Task: estimate the r2SCAN result for the titanium vanadium carbide TiV2C3 [C2/m].
Answer: volumetric mass density 5.55 g/cm^3, ΔE vs. competing phases 44 meV/atom, atomisation energy per atom 6.83 eV per atom and density of states at the Fermi level 0.46 per eV per atom

Q: What does r²SCAN+rVV10 give for the silver cadmium indium sulfide AgCd2InS4 [I-42m]?
A: The volumetric mass density is 4.85 g/cm^3, the ΔE vs. competing phases is 5 meV/atom and the atomisation energy per atom is 3.25 eV per atom.

Task: estimate the r2SCAN result for Ca3Pd4Ge4 [Immm].
Answer: volumetric mass density 6.20 g/cm^3, ΔE vs. competing phases 26 meV/atom, atomisation energy per atom 4.25 eV per atom and density of states at the Fermi level 0.41 per eV per atom

As measured, SnCdO3 (perovskite type, Pnma) has a density of 7.615 g/cm³ (X-ray cell volume).
Q: What does r²SCAN+U give for rhombohedral SnCdO3?
A: The volumetric mass density is 7.13 g/cm^3 and the ΔE vs. competing phases is 1 meV/atom.